Formula; Symmetry; Case; Theory; Result
NbRh2Pd; P4/mmm; -; WC; density of states within about 0.4 eV of the Fermi level 0.664 states/eV per atom
Ba9In4; P-1; neutral Ba vacancy (3-fold site), 26-atom cell; r2SCAN; density of states within about 0.4 eV of the Fermi level 1.111 states/eV per atom
Sr₂Mg₃GaSn₄; P4̄m2; neutral antisite Sr on the Mg sublattice (Sr_Mg) (5-fold site), 30-atom supercell; HISS; density of states within about 0.4 eV of the Fermi level 0.200 states/eV per atom
Ti5Sn3; P63/mcm; As substituting for Sn, 16.7% As; HISS; density of states within about 0.4 eV of the Fermi level 0.476 states/eV per atom
MgAg₁₂Sn₃; P4/mmm; neutral Ag vacancy (V_Ag) (site 4 of 5), 32-atom supercell; r²SCAN-L; density of states within about 0.4 eV of the Fermi level 0.331 states/eV per atom
WC-type MoC; -; -; MS-PBEl; density of states within about 0.4 eV of the Fermi level 0.221 states/eV per atom
Pt₂CuAl; P4/mmm; -; r2SCAN; density of states within about 0.4 eV of the Fermi level 0.207 states/eV per atom
FeNiAu₂; P4mm; neutral Au vacancy (V_Au) (next to 8 Au, 1 Fe and 4 Ni), 32-atom supercell; r2SCAN; "density of states within about 0.4 eV of the Fermi level 0.649 states/eV per atom; spin polarisation near the Fermi level -58.30 %; largest spin moment on one atom 3.216 μB"